DFT results

When the Co-doped (11-21)[1-100] symmetric tilt GB in hcp Ru (substitutional at a Ru site 3.2 Å from the GB plane, one solute per 0.84 nm²) is calculated with DFT (r2SCAN) (remark: this method missed its lab check), the E_seg relative to a substitutional site in bulk Ru (negative if bound) is -0.09 eV.